Within r2SCAN meta-GGA, Mg3ZnSTe3 in R3m is found to have a theoretical smallest direct gap of 1.971 eV.

orthorhombic SrScF₅ in Immm, no. 71 was studied in HSE06 hybrid DFT, where its theoretical smallest direct gap equals 8.962 eV.

Within HSE06 hybrid DFT, Ca4Ti3O10 in I4/mmm (at 10 GPa) is found to have a theoretical smallest direct gap of 3.912 eV.

monoclinic C₃H₉Br₂IS in C2/c, no. 15 (4 GPa) was studied in r²SCAN+SOC, where its theoretical smallest direct gap equals 2.337 eV.

Within DFT-LDA, monoclinic NaNCO in Cm, no. 8 is found to have a theoretical smallest direct gap of 4.478 eV.

Within HSE06 hybrid DFT, rhombohedral Pb₃Ge₂O₇ in R-3c, no. 167 is found to have a theoretical smallest direct gap of 3.362 eV.

Within HSE06 hybrid DFT, monoclinic Ga₂Sc₃N₅ in C2/m, no. 12 (cell parameters taken from Ga₂Al₃N₅) is found to have a theoretical smallest direct gap of 2.493 eV.

Mo4Te7Se in Cm (-3.6% biaxial strain in the (100) plane) was studied in rev-vdW-DF2, where its theoretical smallest direct gap equals 0.755 eV.